Calculated properties

We ran PBE0-D3(BJ) on r2SCAN+rVV10 geometries on the reaction Si-O + HBr → Si-Br + H-O of one molecule with one Si-O bond in amorphous SiOCN with 11% H (modelled as Si40O40N18C10H14) (at one 1.62 Å bond picked as typical, with the attacked Si bonded to 3 O and 1 N, and the leaving O to 2 Si at an angle of 120° to the bond) (remark: the glass is a bond-switching model; the attacked bond doesn't fully break) and found that its calculated Γ-point band gap of the product supercell is 6.09 eV.